Compound & Space group & System & Theory & Remark & Result \\
\hline
cubic CaS (100)/orthorhombic SrZrO3 (001) heterojunction, fit 3 & - & - & r2SCAN+rVV10 with HSE06 band edges & - & valence offset (film less substrate) 1.88 eV; conduction offset (film less substrate) -0.0299 eV \\
orthorhombic PdSi (101)/cubic CaO (100) & - & - & r2SCAN+rVV10 & - & shortest distance across 1.75 Å; interface dipole 2.36 eV \\
hexagonal NbSe2 (0001)/InSe (0001) (P63/mmc) & - & - & r2SCAN+rVV10 & - & shortest distance across 3.52 Å; interface dipole 0.231 eV \\
interface between Mo and InGaP2 (110) & - & - & DFT (r2SCAN) & - & interface energy 0.987 J/m² \\
cubic Pt (100)/cubic SrTiO3 (100) & - & - & r2SCAN+rVV10 & this method failed a lab check: work of separation & work of separation 2.02 J/m² \\
Fm-3m Pt(110) on Fd-3m MgAl2O4(110) & - & - & r2SCAN+rVV10 & - & shortest distance across 2.01 Å; interface dipole 0.482 eV \\
orthorhombic BaCl2 (001)/cubic Li2S (111) & - & - & r2SCAN+rVV10 & - & work of separation 0.408 J/m²; shortest distance across 2.38 Å; interface dipole 0.620 eV \\
I4/mmm Gd2BiO2(101) on P63mc AlN(11-20) & - & - & r2SCAN+rVV10 & - & shortest distance across 1.76 Å; interface dipole -1.79 eV \\
P42/mnm ZnF2(110) on P-421m BaS3(100) & - & - & r2SCAN+rVV10 with HSE06 band edges & - & valence offset (film less substrate) -3.43 eV; conduction offset (film less substrate) 0.275 eV \\
monolayer Bi2Te3/Pt (111) interface & - & - & r2SCAN+rVV10 with HSE06 band edges & this method failed a lab check: a barrier's change between two contacts, against spectra & hole barrier 1.12 eV \\
cubic LuMg (100)/cubic NaCl (100) & - & - & r2SCAN+rVV10 & this method failed a lab check: work of separation & work of separation 0.319 J/m² \\
hafnium phosphide Hf3P & Cmcm, no. 63 & (0 1 0) surface & DFT (r2SCAN) & - & work function 4.02 eV \\
I4/mcm W2B(001) on Pm-3m SrTiO3(100) & - & - & r2SCAN+rVV10 & this method failed a lab check: work of separation & work of separation 3.80 J/m² \\
monoclinic Nb2O5 (111)/rhombohedral YOF (0001) heterojunction & - & - & r2SCAN+rVV10 with HSE06 band edges & - & valence offset (film less substrate) -0.500 eV; conduction offset (film less substrate) -3.05 eV \\
trigonal PtS2 (0001)/cubic HfO2 (111), fit 2 & - & - & r2SCAN+rVV10 & - & work of separation 0.331 J/m²; shortest distance across 2.97 Å; interface dipole 0.106 eV \\
cubic NaBr (100)/cubic Y2O3 (110) heterojunction & - & - & r2SCAN+rVV10 with HSE06 band edges & - & valence offset (film less substrate) -0.252 eV; conduction offset (film less substrate) -0.592 eV \\